First-principles data

- SiH on Si-terminated Mo₃Si(110) with 8.9 C atoms per nm² preadsorbed, supercell area of 1.35 nm²: RPBE//rev-vdW-DF2 (remark: the same calculation in rev-vdW-DF2 missed its lab check on clean surfaces; the surface itself rearranges; the layer rearranges into a higher form than its reference, and a lower one may exist; an adsorbed state may be short-lived; may include a further rebuilding of the surface) E_ads − E_ads(clean surface), positive if weaker 0.74 eV